First-principles data

Within r2SCAN+rVV10, HfCl4 adsorbed on a full inhibitor layer of butanethiol (bound by BuSH → C4H9* + S* + ½ H2; 2.7 per nm²), less one molecule per cell, on W (110), bare (A = 1.48 nm² per cell) is found to have a closest Hf···W contact, Hf of the molecule to W of the surface of 2.87 Å, a closest Cl···W contact, Cl of the molecule to W of the surface of 2.55 Å, a precursor Hf height above the top non-hydrogen atom of the undisturbed layer of -1.8 Å and a total Bader charge of the adsorbed molecule of -0.57 e.